H_O in a-GaSnO (Ga:Sn = 1:1), EF = EC, with ½O2 and ½H2 as reference states
functional: HSE06 (relaxed in HSE06)
remark: a learned potential made the glass; not checked against measurements; some of its traps are shallow in r2SCAN, and may ionise in a larger cell; at some sites another trap is over 1 eV lower
root-mean-square deviation of the formation energy from its site average, charge -1: 0.66 eV